{"compound": "B2 FeCo", "system": "substitutional cadmium on the iron site (CdFe), 1/16 substitution", "method": "PET-OMat-S (machine-learned potential)", "substitution energy E_sub [eV]": 1.1}
{"compound": "PbO2", "space_group": "Pnma", "system": "Zr substituting for Pb, 1 in 8", "method": "LDA", "remark": "doubtful: it includes the strain energy of another functional's geometry", "substitution energy E_sub [eV]": -7.5}
{"compound": "tetragonal Ni3GeS4", "space_group": "I-42m, #121", "system": "substitutional chromium on the nickel site (CrNi) (site 1 of 2), 1/12 substitution", "method": "PET-OMat-S (machine-learned potential)", "substitution energy E_sub [eV]": 0.1}
{"compound": "tetragonal Hf-Pd-Ga compound Hf4PdGa", "space_group": "P4/mcc, #124", "system": "substitutional platinum on the palladium site (PtPd), 1/4 substitution", "method": "MACE-MPA-0 (machine-learned potential)", "substitution energy E_sub [eV]": -1.0}
{"compound": "monoclinic BiSbAs2", "space_group": "Pm, #6", "system": "substitutional tin on the arsenic site (SnAs) (next to 2 Bi and 4 Sb), 1/16 substitution", "method": "HSE06", "remark": "doubtful: it includes the strain energy of another functional's geometry", "substitution energy E_sub [eV]": 0.3}
{"compound": "cubic trichromium silicide (Cr3Si)", "space_group": "Pm-3n, #223", "system": "substitutional indium on the silicon site (InSi), 1/8 substitution", "method": "PET-MAD-S 1.6 (machine-learned potential)", "substitution energy E_sub [eV]": 3.5}
{"compound": "orthorhombic Pt-Au compound PtAu3", "space_group": "Pmm2, #25", "system": "substitutional palladium on the gold site (PdAu) (site 1 of 3), 1/24 substitution", "method": "PBEsol", "substitution energy E_sub [eV]": -0.3}
{"compound": "beta-zirconium monosilicide", "system": "substitutional cobalt on the silicon site (CoSi), 1/12 substitution", "method": "HSE06", "substitution energy E_sub [eV]": 1.9}
{"compound": "ilmenite-type MgGeO3", "space_group": "R-3", "system": "C substituting for Ge, 1 in 8", "method": "LDA", "remark": "doubtful: it includes the strain energy of another functional's geometry", "substitution energy E_sub [eV]": 3.8}
{"compound": "trigonal La-Ni-Al compound La3NiAl5", "space_group": "P31m, #157", "system": "substitutional tin on the aluminum site (SnAl) (9-fold site), 1/15 substitution", "method": "BEEF-vdW", "remark": "doubtful: it includes the strain energy of another functional's geometry", "substitution energy E_sub [eV]": -0.5}
{"compound": "Pd3NiSi4", "space_group": "Pm", "system": "Ga substituting for Si (site 2 of 4), 1 in 16", "method": "HSE06", "substitution energy E_sub [eV]": -0.4}
{"compound": "tetragonal La-Pd-In compound LaPd9In2", "space_group": "P4/mmm, #123", "system": "substitutional magnesium on the indium site (MgIn), 1/4 substitution", "method": "PBEsol", "substitution energy E_sub [eV]": 0.0}